First-principles data

Formula & Symmetry & System & Method & Remark & Result & lab value \\
\hline
monoclinic Al3Ga3AsP5 & Cm & - & PBE & doubtful: it includes the strain energy of another functional's geometry & heat of formation -0.50 eV/atom & - \\
hexagonal ordered Ge1.5Si1.5N4 & P-6 & neutral point defect O(i), relative to the pure elements, supercell of 28 atoms & r2SCAN & doubtful: it includes the strain energy of another functional's geometry & ΔE_f 1.35 eV & - \\
cubic In(1 1 1) surface & Fm-3m & 8.3 Å thick & LDA & doubtful: it includes the strain energy of another functional's geometry & surface energy σ 0.48 J m-2 & In (I4/mmm): mean surface energy 0.674 J/m² (high temperature, near melting point) \\
GeSiO4 & P21212 & (010) surface, 7.0 Å film & MACE-MPA-0 (machine-learned potential) & - & surface energy σ 1.26 J m-2 & - \\
orthorhombic IrNiGe2 & Pmn21 & - & PBE & doubtful: it includes the strain energy of another functional's geometry & heat of formation -0.33 eV/atom & - \\
trigonal InGaSeTe & P3m1 & point defect P(Te) (next to 3 In), dopant: P, 12.5% & PBE+D3(BJ) & doubtful & total spin moment per cell 0.312 μB; largest single-site spin moment (m_max) 0.021 μB & - \\
rhombohedral ordered AlP0.5As0.5 & R3m & neutral point defect V(P), supercell of 52 atoms & LDA & - & total spin moment per cell 1 μB; largest single-site spin moment (m_max) 0.051 μB & - \\
monoclinic ordered Hf0.25Ti0.75N & C2/m & - & PBEsol & - & unit-cell parameter a 10.03 Å; lattice constant b 3.035 Å; unit-cell parameter c 5.270 Å; theoretical density 7.946 g/cm^3; ⟨d_NN⟩ 2.100 Å; angle β between the conventional lattice vectors a and c 99.91 deg & - \\